Calculated properties

At the PET-OMat-S (machine-learned potential) level, Cl1 Co1 I1 O2 Sr2 (space group I4mm) shows a lowest zone-centre optic mode frequency (negative when imaginary) of 57.02 1/cm.

According to PBEsol, Gd2 In1 Zn2 (space group P4/mbm) has a ρ of 8.357 g/cm^3, an average nearest-neighbor distance of 2.757 Å, a cell parameter a of 7.098 Å, a lattice constant c of 4.417 Å and an average distance from the Zn site to its first coordination shell of 2.489 Å.